- the reaction Ni(iPr-dad)2(g) + 1/2 CH3OH(g) + 12 O2(g) → Ni(s) + 12 CO2(g) + 4 HCN(g) + 1/2 CO(g) + 15 H2(g), iPr-dad: 1,4-diisopropyl-1,4-diazabutadiene: ωB97M(2) with measured sublimation enthalpies (remark: the same calculation in ωB97M-V missed its lab check) ΔH_r at 298 K -41.77 eV